DFT results

akimotoite (MgSiO3) (#148), +4.5% shear strain between [11-20] and [0001]; DD-RSH-CAM; calculated band gap 10.4 eV [lab value: unstrained MgSiO3 (enstatite, Pbca): band gap = 8.8 eV (300 K, normal-incidence specular reflectance)]
TiRuAuPt (#47); DFT (r2SCAN) (remark: doubtful); λ 0.368; electron mean free path at room temperature 5.256 nm
Ga3Al2N2Sb3 (R3m); AM05; calculated band gap 0.0 eV
Ta2WPtSe8 (#156); hybrid DFT (HSE06); calculated band gap 0.0 eV